Computed values

With rev-vdW-DF2, we obtain for incoming H atom adsorbed on Ru(0001) with 7.9 CO per nm² already on the surface (in-plane cell area 1.02 nm²) a shortest bond from adsorbate H to surface Ru of 1.89 Å.